Simulation summary

We ran PBEsol on Be3ZnS2Se2 in R3m (-3% biaxial strain in the (0001) plane) (remark: without LO-TO splitting) and found that its highest-frequency Γ mode without LO–TO splitting is 629 cm^-1. When Ag3SbTe4 in I-42m, #121 is calculated with MACE-MPA-0 (machine-learned potential), the C44 is 11.37 GPa, the Voigt-Reuss-Hill Poisson ratio ν_VRH is 0.398, the polycrystalline P-wave velocity is 2.801 km/s, the transverse sound velocity v_t of the polycrystalline aggregate is 1.151 km/s and the Debye temperature derived from elastic moduli is 119.5 K.